Simulation summary

Task: estimate the DFT-r2SCAN result for a neutral O interstitial in Cd3Zn4S4Se3 (space group R3m) (42-atom cell, from the pure elements).
Answer: formation energy 0.33 eV

Task: estimate the LDA (VWN) result for VSiGe (space group P3212, No. 153).
Answer: density of states within about 0.4 eV of the Fermi level 0.498 states/eV per atom

Q: What does r2SCAN+D3(BJ)-ATM give for a neutral Pd vacancy (V(Pd)) (site 1 of 2) in MgPtPd4 (space group Cmmm, No. 65) (relative to the pure elements, supercell of 36 atoms) (remark: doubtful: it includes the strain energy of another functional's geometry)?
A: The formation energy is 1.54 eV.

Task: estimate the WC result for SrSbO2Cl (space group P21/m, No. 11) (remark: doubtful: it includes the strain energy of another functional's geometry).
Answer: formation energy -2.14 eV/atom

Task: estimate the DFT-HSE06 result for a neutral Se vacancy (5-fold site) in Ca6YSe8 (space group Fm-3m) (30-atom cell, from the pure elements) (remark: doubtful: it includes the strain energy of another functional's geometry).
Answer: formation energy -0.01 eV

Q: What does PET-OMAD-S (machine-learned potential) give for Ga-site Cd (Cd(Ga)) in Ca5PdGa2 (space group Fmmm, No. 69) (1/8 substitution)?
A: The substitution energy is 0.52 eV.

Task: estimate the DFT-HSE06 result for a neutral As vacancy (V(As)) in B4P2AsSb (space group P-4m2, No. 115) (32-atom supercell) (remark: doubtful: the moment doesn't fit the electron count, so bands are partly filled on this k-mesh).
Answer: calculated gap between filled and empty levels 0.000 eV, net spin moment of the cell 1.5 μB and largest spin moment on one atom 0.152 μB

Q: What does DFT-HSE06 give for BaPdBiSb (space group Cmcm, No. 63) (remark: doubtful: it includes the strain energy of another functional's geometry)?
A: The formation energy is -0.87 eV/atom.

Task: estimate the DFT-PBEsol result for the (110) Ni3AuZn2 surface (space group P4/mmm, No. 123) (film 5.9 angstroms in thickness).
Answer: density of states within about 0.2 eV of the Fermi level 0.710 states/eV per atom

Q: What does DFT-HSE06 give for the (010) surface of Ni3AgSn2Bi (space group Cm) (8.3 Å film)?
A: The calculated band gap is 0.00 eV.

Task: estimate the DFT-r2SCAN result for a neutral Cr vacancy (V(Cr)) in CrGa3 (space group P42/mnm, No. 136) (Ga-rich environment, 32 atoms per supercell).
Answer: formation energy 1.68 eV

Task: estimate the DFT-r2SCAN result for the (110) Ca2Ti3O8 surface (space group C2/m, No. 12) (film 5.2 angstroms in thickness).
Answer: surface energy 0.99 J/m2

Task: estimate the r2SCAN+rVV10 result for RbCsAu4P2 (space group F222, No. 22).
Answer: onset of strong absorption (10 per μm) 1.516 eV, reflectance at 589 nm 41.57 %, refractive index at 589 nm 3.123, extinction coefficient at 589 nm 2.092, refractive index at 193 nm 1.566 and extinction coefficient at 193 nm 1.057

Task: estimate the DFT-r2SCAN result for the (010) RuRh2Co2Al5 surface (space group Cm, No. 8) (film 4.1 angstroms in thickness).
Answer: mean distance to the nearest neighbour 2.463 Å, distance between the film's outermost nuclei 2.523 Å and shortest distance between two atoms 2.321 Å

Task: estimate the DFT-PBEsol result for Ni substituting for Zn in Cu2ZnGeTe4 (space group I-4) (1 in 4) (remark: doubtful: the moment doesn't fit the electron count, so bands are partly filled on this k-mesh).
Answer: net spin moment of the cell 0.592 μB and largest spin moment on one atom 0.191 μB

Q: What does DFT (LDA) give for the (10-10) Zr6ZnSb2 surface (space group P-62m, No. 189) (film 13.2 angstroms in thickness) (remark: doubtful: it includes the strain energy of another functional's geometry)?
A: The surface energy is 1.78 J/m2.